DFT results

Calculations on SrAg$_{4}$AsSb (space group R3m) (under uniaxial strain of -0.8% in the [0001] direction) with PET-OMAD-S (machine-learned potential) yield a strain-induced change in total energy of 0.304 meV/atom and a stress along the uniaxial loading direction (positive for tension) of -0.560 GPa.

Calculations on Fe$_{3}$NiB$_{2}$ (space group Fmm2) (+1% (001) biaxial strain) with PET-OMat-S (machine-learned potential) yield a strain-induced change in total energy of 2.276 meV/atom and a ⟨σ$_{∥}$⟩ (tension positive) of 4.001 GPa.

With MACE-MPA-0 (machine-learned potential), we obtain for SiSn (space group Imm2) (-1.2% biaxial strain in the (001) plane) a strain-induced change in total energy of 1.671 meV/atom and a ⟨σ$_{∥}$⟩ (tension positive) of -0.821 GPa.

Calculations on zinc-blende CdTe (space group F-43m) (-0.5% uniaxial strain along [111]) with r²SCAN+D3(BJ) yield a strain-induced change in total energy of 0.182 meV/atom and a stress along the uniaxial loading direction (positive for tension) of -0.262 GPa.

With GFN1-xTB (tight binding), we obtain for Ag$_{5}$FCl$_{4}$ (space group I4/mmm) (+3% biaxial strain in (100), no Poisson relaxation) a strain-induced change in total energy of 13.82 meV/atom and a ⟨σ$_{∥}$⟩ (tension positive) of 3.097 GPa.

Calculations on CdAl4 (space group R-3m) (+2% uniaxial strain along [11-20], other dimensions held) with SevenNet-l3i5 (machine-learned potential) yield a strain-induced change in total energy of 2.146 meV/atom and a stress along the uniaxial loading direction (positive for tension) of 1.807 GPa.

With MACE-MPA-0+D3(BJ) (machine-learned potential), we obtain for HfSSe (space group P3m1) (-0.5% biaxial strain in the (0001) plane) a strain-induced change in total energy of 0.543 meV/atom and a ⟨σ$_{∥}$⟩ (tension positive) of -0.777 GPa.

Calculations on Li2O (space group Fm-3m) (+1.6% biaxial strain in the (111) plane) with MACE-MPA-0+D3(BJ) (machine-learned potential) yield a strain-induced change in total energy of 2.199 meV/atom and a ⟨σ$_{∥}$⟩ (tension positive) of 2.704 GPa.

With SevenNet-0+D3(BJ) (machine-learned potential), we obtain for MgGeTi2O6 (space group R3) (+3% biaxial strain in the (11-20) plane) a strain-induced change in total energy of 1.823 meV/atom and a ⟨σ$_{∥}$⟩ (tension positive) of 3.450 GPa.

With PET-OMat-S (machine-learned potential), we obtain for a sheet of In$_{3}$GaSe$_{4}$ (+2.4% in-plane uniaxial strain perpendicular to the shortest lattice vector) a strain-induced change in total energy of 2.934 meV/atom and a uniaxial membrane stress (negative in compression) of 1.111 N/m.

With PBE, we obtain for Ti$_{2}$Mo$_{2}$CN$_{3}$ (space group P3m1) (under uniaxial strain of -1% in the [0001] direction) a strain-induced change in total energy of 2.053 meV/atom and a stress along the uniaxial loading direction (positive for tension) of -6.330 GPa.

With MACE-MPA-0 (machine-learned potential), we obtain for SnGe$_{4}$Se$_{5}$ (space group Cm) (-2% (001) biaxial strain) a strain-induced change in total energy of 3.305 meV/atom and a ⟨σ$_{∥}$⟩ (tension positive) of -1.023 GPa.